formula, case, theory, remark, result
reaction H2O* + I* → HI* + OH* on the Co/Si-terminated CoSi(100) surface, -, RPBE//rev-vdW-DF2, not checked against measurements, ΔE_rxn (species adsorbed separately) 0.66 eV
the reaction CCCC* → CCC* + C* on Rh(211), -, rev-vdW-DF2, not checked against measurements, ΔE_rxn (species adsorbed separately) -0.30 eV
HCl(ads) → Cl(ads) + H(ads) on Mo(110) with 8.9 Cl atoms per nm² preadsorbed, supercell area of 1.12 nm², rev-vdW-DF2, "not checked against measurements; the layer rearranges into a higher form than its reference, and a lower one may exist", ΔE_rxn (species adsorbed separately) -0.64 eV
a-TiO2 (4.1 OH/nm²) after the reaction O-H* + Ru(tmm)(CO)3 → O-Ru(CO)3(tmm·H)*, "reaction Ru(CO)3(tmm·H)* + H2 → RuH(CO)3(tmm·H)* + H* (with that H on an atom that held the fragment, and then RuC7H8O3 leaves to the gas), surface cell area 1.46 nm²", optB88-vdW//r²SCAN+rVV10, not checked against measurements; one patch of a glass that a learned potential made, "ΔE, separated reactants → adsorbed products -0.27 eV; ΔE_rxn (separated reactants → separated products) 0.77 eV; gaseous product desorption energy 1.04 eV"
bare Ru(0001), "reaction Hf(NMe2)4 → C8H23HfN4* + H* (by C-H scission; Hf(NMe2)4 = tetrakis(dimethylamido)hafnium) at a full inhibitor layer of 2,2,6,6-tetramethyl-3,5-heptanedione (enol) (bound by Hthd → C11H19O2* + ½ H2; 1.9 per nm²), 1.57 nm² cell", optB88-vdW//r²SCAN+rVV10, "not checked against measurements; a product has no bond to the surface, and might desorb", "ΔE, separated reactants → adsorbed products 0.29 eV"
elementary step MoO2(NH3)* → MoO(NH2)(OH)* on β-Mo2N(001) with Mo/N termination, -, optB88-vdW//rev-vdW-DF2, this method puts whole depositions too far uphill, ΔE_rxn (species adsorbed separately) 0.26 eV
otherwise H-passivated Si(110) surface, "reaction Si2H5* → SiH* + SiH4(g) (elimination from an adsorbed fragment; the group's SiH3 leaves with one of its own H atoms) at two bonded surface atoms (Ge-Si2H5 and Ge-H), 1.25 nm² supercell", ωB97M-V//r²SCAN+rVV10 with a CCSD(T) cluster correction, not checked against measurements, energy of reaction to the separated products 2.20 eV
amorphous Si3N4 with surface densities of 4.3 NH2 and 4.3 NH per nm², "reaction NH2* + OctPO3H2 → C8H18O3P* + NH3 (OctPO3H2 = octylphosphonic acid), surface cell area 2.33 nm²", r²SCAN+rVV10, not checked against measurements; its edge-sharing tetrahedra may be unusually reactive; one patch of a glass that a learned potential made; the slab has a lower form, "reaction energy from the separated reactants to the separated products, with the surface annealed -1.50 eV"
cyclo[C(CHCH2)CHCHCHCH]* → cyclo[C(CCH2)CHCHCHCH]* + H* on Ni-terminated δ-Ni2Si(100) (axes b < a < c), -, rev-vdW-DF2, not checked against measurements, ΔE_rxn (species adsorbed separately) 0.89 eV
the reaction Sc(CH3C(CH2)CH3)Cl2* → ScCl2* + CH3C(CH2)CH3* on Al/Sc-terminated Al3Sc(111), -, r²SCAN+rVV10//rev-vdW-DF2, this method puts whole depositions too far uphill, ΔE_rxn (species adsorbed separately) 0.46 eV
"Si(100)-(2×1), with one H on each dimer atom", "etch step H(g) → H (on the site's neighbour Si), with none of the surface's bonds parted (the first reaction of H• near the Si-Si back bond of (*O)(*Si)(*SiH)SiH; O inserted in one of its back bonds), 1.18 nm² cell", HSE06-D3(BJ)//r²SCAN+rVV10 with a CCSD(T) cluster correction, not checked against measurements, ΔE_rxn from isolated reactants to product -0.67 eV
reaction NbF5* + SiCl3* → NbF4* + SiCl3F* on the Si-terminated NbSi2(10-12) surface, -, optB88-vdW//rev-vdW-DF2, this method puts whole depositions too far uphill, ΔE_rxn (species adsorbed separately) -0.27 eV
"GaN(0001), with three F for every four top Ga atoms", "etch step *GaF2 + HCl(g) → *GaF2-Cl + H (on 1 N) (HCl splitting its H-Cl bond), 1.05 nm² supercell", rev-vdW-DF2//r²SCAN+rVV10, not checked against measurements; other bonds change too; the polar slab has an unscreened field, reaction energy referenced to the separated reactants -0.83 eV
elementary step CHC* + * → C2* + H* on tetragonal WSi2(112) with Si termination, -, r²SCAN+rVV10//rev-vdW-DF2, not checked against measurements, ΔE_rxn (species adsorbed separately) 1.08 eV
reaction SiH2Cl2* → SiH2Cl* + Cl* on Si-terminated C54-TiSi2(111) precovered with 10.3 Cl per nm², supercell area of 1.36 nm², optB88-vdW//rev-vdW-DF2, not checked against measurements; the surface itself rearranges; the layer rearranges into a lower form than its reference; an adsorbed state may be short-lived; the layer has a lower arrangement that the search missed; may include a further rebuilding of the surface, ΔE_rxn (species adsorbed separately) 0.22 eV
"CH3OH_ad → CH3O_ad + H_ad on RhSi(011) (MnP-type, Si-terminated, axes b < a < c)", -, rev-vdW-DF2, not checked against measurements, ΔE_rxn (species adsorbed separately) -0.74 eV
the reaction W(OH)F4* + H* → WF4* + H2O* on W(110), -, RPBE//rev-vdW-DF2, this method puts whole depositions too far uphill, ΔE_rxn (species adsorbed separately) 0.61 eV
"methylated amorphous SiO2 (a model of SiOCH), with 2.8 Si-CH3 and 1.4 OH per nm²", "reaction O-H* + CoCp2 → O-Co(C5H5)* + CpH (CoCp2 = bis(cyclopentadienyl)cobalt) at a full inhibitor layer of bis(dimethylamino)dimethylsilane (bound by SiMe2(NMe2)2 + H* → SiC4H12N* + C2H7N; 0.7 per nm²), 1.45 nm² cell", HSE06-D3(BJ)//r²SCAN+rVV10, not checked against measurements; one patch of a glass that a learned potential made; the slab may have a lower form, "ΔE, separated reactants → adsorbed products 0.29 eV"
reaction Ta(Cp)* → Ta* + (Cp)* on Al-terminated Al3Ta(110), -, optB88-vdW//rev-vdW-DF2, this method puts whole depositions too far uphill, ΔE_rxn (species adsorbed separately) 2.02 eV
the reaction CH3CH2CH3* → CH3CHCH3* + H* on Si-terminated NiSi2(111), -, optB88-vdW//rev-vdW-DF2, not checked against measurements, ΔE_rxn (species adsorbed separately) -0.37 eV
otherwise H-covered 4H-SiC(0001) with bilayer steps, "reaction N2(g) → N2* (addition to dangling bonds; one N atom bonds to each site) at an atom of a step's edge and the lower terrace's nearest (bare C and bare Si), 2.62 nm² cell", rev-vdW-DF2//r²SCAN+rVV10, not checked against measurements, "energy of reaction, from isolated reactants to product -0.64 eV"
the reaction SiH3F* → SiH3* + F* on Si-terminated IrSi(011) (axes b < a < c), -, optB88-vdW//rev-vdW-DF2, not checked against measurements, ΔE_rxn (species adsorbed separately) -1.50 eV
"Cu (111), bare", "reaction SiMe2(nBu)(NMe2) → SiMe2(nBu)* + NMe2* (SiMe2(nBu)(NMe2) = butyl(dimethylamino)dimethylsilane), surface cell area 1.48 nm²", rev-vdW-DF2//r²SCAN+rVV10, not checked against measurements, "ΔE, separated reactants → adsorbed products -0.28 eV"
reaction Hf(N(CH3)2)N* → Hf(N(CH3)2)* + N* on Hf/N-terminated HfN(100), -, rev-vdW-DF2, this method puts whole depositions too far uphill; the program warned about an electronic state, ΔE_rxn (species adsorbed separately) 2.80 eV
amorphous SiOCN with 11% H (modelled as Si40O40N18C10H14), "reaction Si-N + HF → Si-F + H-N of one molecule with one Si-N bond, at one 1.72 Å bond picked as typical, with the attacked Si bonded to 2 O and 2 N, and the leaving N to 3 Si at angles of 118° and 118° to the bond", PBE0-D3(BJ) on r²SCAN+rVV10 geometries, the same calculation in r2SCAN+rVV10 missed its lab check on reaction energies; the glass is a bond-switching model; the attacked bond doesn't fully break, reaction energy relative to the gas-phase molecule and the pristine glass (negative = exothermic) 0.90 eV
otherwise clean AlN(10-10) surface, "reaction H* + H* → H2(g) (recombinative desorption) at two top atoms that surface each other across a trough (Al-H and N-H), 1.23 nm² supercell", rev-vdW-DF2//r²SCAN+rVV10, not checked against measurements, "energy of reaction to the separated products 1.26 eV; reaction energy, final state = products on the surface before desorption 1.04 eV; ΔE_des of the gaseous product 0.21 eV"
reaction Mo(N(CH3)2)4* → Mo(N(CH3)2)3* + N(CH3)2* on Si-terminated tetragonal MoSi2(112), -, rev-vdW-DF2, this method puts whole depositions too far uphill, ΔE_rxn (species adsorbed separately) -3.85 eV
reaction Ti(NH2)CpCl* → Ti(NH2)(Cp)* + Cl* on N/Ti-terminated TiN(100), -, optB88-vdW//rev-vdW-DF2, this method puts whole depositions too far uphill, ΔE_rxn (species adsorbed separately) 0.71 eV
bare AlN(10-10) surface, "reaction Ge (adatom) + Al (top layer) → Ge (top layer) + Al (adatom) (an adatom's exchange into the top layer), 1.23 nm² supercell", ωB97M-V//r²SCAN+rVV10, not checked against measurements, energy change of the reaction 1.07 eV
bare Pt(111) facet, "reaction RuO4 → RuO3* + O* (dissociative adsorption), 1.07 nm² supercell", r²SCAN+rVV10, not checked against measurements; its electronic state is in doubt, "energy of reaction, from isolated reactants to product -2.40 eV; best-site reaction energy, separated reactants to product (best of the sites found) -2.68 eV"
amorphous WO3 with 4.1 OH per nm² (a model of tungsten's native oxide), "reaction O-H* + HfCpCl3 → O-Hf(C5H5)Cl2* + HCl (HfCpCl3 = trichloro(cyclopentadienyl)hafnium), 1.46 nm² cell", HSE06-D3(BJ)//r²SCAN+rVV10, not checked against measurements; one patch of a glass that a learned potential made, "ΔE, separated reactants → adsorbed products -0.85 eV; ΔE_rxn (separated reactants → separated products) -0.81 eV; gaseous product desorption energy 0.04 eV"
a-HfO2 with an OH site density of 6.7 sites/nm², "reaction [C5H7O2]* + Hf(OtBu)4 → OtBu* + [C5H7O2]Hf(OtBu)3* (Hf(OtBu)4 = tetrakis(tert-butoxo)hafnium) at a full inhibitor layer of acetylacetone (enol) (bound by Hacac + OH* → C5H7O2* + H2O; 3.3 per nm²), surface cell area 1.19 nm²", optB88-vdW//r²SCAN+rVV10, "not checked against measurements; a product has no bond to the surface, and might desorb; one patch of a glass that a learned potential made", "ΔE, separated reactants → adsorbed products -1.20 eV"